Computed values

With r2SCAN ΔSCF on r2SCAN+rVV10 geometries, we obtain for a surface Y atom (bonded to 5 O, and to Cl of the adsorbate; 1.5 Å below the adsorbate-free surface's top heavy atom) beside reacted SiMe3Cl (split into C3H9Si (on O) and Cl (on Y)) on bixbyite-phase Y2O3 (111) surface after fluorination (3.1 × 10¹⁴ bridging F atoms/cm²) (coverage 0.52 × 10¹⁴ cm⁻²) (remark: its lab check passed, but had no case like this; its calibration, in a metal, may not carry over; other products may be lower; less sure for a transition metal in a compound) a binding energy Eb of the yttrium 3d5/2 level with respect to the vacuum level of the surface without adsorbates (calibrated to one measured line) of 161.11 eV.